DFT results

[r²SCAN] ScLuBa₂H₂O₄ in P3₁21: bulk modulus B = 95 GPa
[HSE06] W2As3S4 in P312: theoretical band gap = 1.2 eV
[r²SCAN+rVV10] MoSn₇Cd₈Cu₁₆Te₂₄Se₇Br in Cm: ΔHf = -0.3 eV atom⁻¹
[r²SCAN] MgGa2SiN4 in I-42m: hole polaron level above the VBM = 0.70 eV, self-trapping energy of the hole polaron = 0.11 eV
[r²SCAN] La-Ni-Ga compound LaNiGa in P2₁/c, (100)-oriented surface, ISPIN = 1: surface energy per unit area = 1.0 J m⁻²
[HSE06] Cd₂Zn₄N₃H₆F₉ in P2₁: ΔHf = -1.5 eV atom⁻¹
[r²SCAN] Ti-Mn-Cu-Cd compound Ti₄MnCu₃Cd₂ in P4mm, (001)-oriented surface, ISPIN = 1: surface energy per unit area = 0.8 J m⁻²
[r²SCAN] Ca-Ag compound Ca₂Ag₁₇ in R3̄m, (112̄0)-oriented surface: surface energy per unit area = 0.9 J m⁻²